[DFT-r2SCAN] HfTaO4Cl (P-1), no spin: formation energy = -3.15 eV per atom
[r2SCAN+rVV10] HgTlAs (Pnma): formation energy = 0.01 eV per atom
[DFT-HSE06] barium magnesium fluoride (BaMgF4) (Cmc21, no. 36): formation energy = -3.87 eV per atom
[DFT-r2SCAN] CoMnO3(OH) (Pm, no. 6): formation energy = -1.54 eV per atom
[DFT-r2SCAN] HfMn (Pm-3m): formation energy = 0.00 eV per atom
[DFT-r2SCAN] K2P4O11 (C2): formation energy = -2.31 eV per atom
[DFT-r2SCAN] ordered Sr0.5Ca0.5FeO3 (Pmn21, no. 31): formation energy = -2.26 eV per atom
[vdW-DF-cx] tetragonal LaBiOS2: formation energy = -1.85 eV per atom